Simulation summary

Task: estimate the r2SCAN+rVV10 result for the band of the Si-O stretch of OH bonded to Si (mixed with the bend of OH bonded to Si; motion of the slab's own bonds; the higher in wavenumber of 2 such; one mode per cell) at the reacting site before the step O-SiMe3* + SiH2Cl2 → O-SiH2Cl* + SiMe3Cl (earlier: SiMe3(NMe2) binds at O-H and loses NMe2 as HNMe2) on OH-terminated α-cristobalite SiO2(101) with 4.9 single Si-OH groups per nm² (lateral cell size 1.6 nm²) (remark: not checked against measurements).
Answer: infrared intensity per cell for polarization perpendicular to the surface 2.4 km/mol

Task: estimate the r2SCAN+rVV10 result for the band of the Mo-O stretch of O bonded to Mo (one mode per cell) at the reacting site after the step MoO2Cl* → MoO2* + Cl* (earlier: MoO2Cl2 dissociates at its bond to Cl) on clean germanium (100) surface with p(2×2) dimer buckling (lateral cell size 1.3 nm²) (remark: not checked against measurements; the product may have lower forms).
Answer: infrared intensity per cell for polarization perpendicular to the surface 3.7 km/mol

Q: What does DFT (PBEsol) give for the band of the symmetric N-H stretch of NH2 bonded to Si (one mode per cell) at the reacting site after the step N-H* + HfI4 → N-HfI3* + HI on β-Si3N4(0001) with 6.0 NH2/nm² and 6.0 NH/nm² (lateral cell size 1.5 nm²) (remark: not checked against measurements; the product may have lower forms)?
A: The infrared intensity per cell for polarization perpendicular to the surface is 1.9 km/mol.

Task: estimate the DFT (PBEsol) result for the band of the bend of SiH bonded to three Si (4 modes per cell) at the reacting site after the step SnH4(g) → SnH3* + H* (at two bonded surface atoms (bare Si and bare Si)) on Si(110) surface with all other sites capped by H (lateral cell size 1.3 nm²) (remark: not checked against measurements; the product may have lower forms; rough, from few k-points).
Answer: infrared intensity per cell, sum of the two in-plane polarizations 1000 km/mol

Task: estimate the r2SCAN+rVV10 result for the band of the antisymmetric Al-N stretch of NH bonded to three Al (2 modes per cell) at the reacting site after the step N-H* + N-Hf(NH2)3* → (N)2Hf(NH2)2* + NH3 (earlier: HfCl4 binds at N-H and loses Cl as HCl, then NH3 replaces the grafted group's Cl with NH2, releasing HCl (three times)) on (NH2 + H)/AlN(10-10) at full coverage (one NH2 atop each surface Al, one H atop each surface N) (lateral cell size 0.9 nm²) (remark: not checked against measurements; the product may have lower forms; less sure, as it couples to atoms that were held).
Answer: infrared intensity per cell for polarization perpendicular to the surface 2.3 km/mol

Q: What does r2SCAN+rVV10 give for the band of the rock of SiH2 bonded to two O (mixed with the skeletal bend at SiH2 bonded to two O; one mode per cell) at the reacting site after the step O-H* + O-SiH2(NEt2)* → (O)2SiH2* + HNEt2 (earlier: SiH2(NEt2)2 binds at O-H and loses NEt2 as HNEt2) on OH-terminated amorphous InGaZnO4 (6.9 OH nm⁻²) (lateral cell size 1.2 nm²) (remark: not checked against measurements; one small patch, and a learned potential made the glass; the product may have lower forms)?
A: The infrared intensity per cell for polarization perpendicular to the surface is 28 km/mol.

Q: What does DFT (PBEsol) give for the band of the bend of CH bonded to two C and Rh (the 5th highest in wavenumber of 6 such; 2 modes per cell) at the reacting site before the step C5H5* + H* → CpH (earlier: CpH dissociates at a bond to H) on bare (111)-oriented Rh (lateral cell size 1.0 nm²) (remark: not checked against measurements)?
A: The infrared intensity per cell for polarization perpendicular to the surface is 0.1 km/mol.

Q: What does DFT (PBEsol) give for the band of the bend of OH bonded to three Al (the lower in wavenumber of 2 such; 3 modes per cell) at the reacting site before the step O-H* + SiMe3(NMe2) → O-SiMe3* + HNMe2 on hydroxylated α-Al2O3(1-102) surface with 4.1 terminal and 4.1 bridging OH groups per nm² (lateral cell size 1.2 nm²) (remark: not checked against measurements; rough, from few k-points)?
A: The infrared intensity per cell, sum of the two in-plane polarizations is 250 km/mol.

Task: estimate the r2SCAN+rVV10 result for the band of the skeletal bend at W bonded to five F and two O (mixed with the skeletal bend at Hf bonded to F and six O; one mode per cell) at the reacting site after the step O-H* + WF6 → O-WF5* + HF on hydroxylated m-HfO2(-111) (2.3 terminal OH and 2.3 μ-OH per nm²) (lateral cell size 1.3 nm²) (remark: not checked against measurements; other bonds also changed, which the equation doesn't show; the product may have lower forms; less sure, as it couples to atoms that were held).
Answer: infrared intensity per cell for polarization perpendicular to the surface 15 km/mol

Q: What does DFT (PBEsol) give for the band of the Zr-F stretch of F bonded to two Zr (mixed with the antisymmetric Zr-F stretch of F bonded to three Zr; the higher in wavenumber of 2 such; 8 modes per cell) on fluorinated monoclinic ZrO2(-111), with 18.0 F per nm² (lateral cell size 1.3 nm²) (remark: not checked against measurements; less sure, as it couples to atoms that were held)?
A: The infrared intensity per cell for polarization perpendicular to the surface is 59 km/mol.

Q: What does rev-vdW-DF2 give for the band of the umbrella of CH3 bonded to Si (3 modes per cell) at the reacting site after the step SiMe3Cl → SiMe3* + Cl* on bare TiN(100) (1.2 nm² cell) (remark: not checked against measurements; the product may have lower forms)?
A: The infrared intensity per cell for polarization perpendicular to the surface is 11 km/mol.

Task: estimate the r2SCAN+rVV10 result for the band of the antisymmetric W-F stretch of F bonded to Mo and W (the lower in wavenumber of 2 such; one mode per cell) at the reacting site before the step WF4* → WF3* + F* (earlier: WF6 dissociates at its bond to F, then the fragment gives F to the face) on bare Mo(110) (1.1 nm² cell) (remark: not checked against measurements).
Answer: infrared intensity per cell for polarization perpendicular to the surface 0.5 km/mol